According to r²SCAN, a Ga atom (with a share of the trapped electrons; neighbours O at 1.85, 1.86 and 1.88 Å; nearest metal In at 2.69 Å; 1.16 Å from the defect) at an O vacancy (charge 0; the missing O was bonded to 2 In and 1 Ga; nearest metals Ga at 1.2 Å, In at 1.8 Å, In at 2.6 Å, Ga at 3.3 Å and Zn at 3.6 Å) in reduced-density amorphous InGaZnO4 (ρ = 5.53 g cm⁻³) (remark: such values missed their lab check; a learned potential made the glass) has a quadrupole interaction constant C_Q of the ⁷¹Ga nucleus of 9.7 MHz and an electric field gradient asymmetry parameter of 0.63.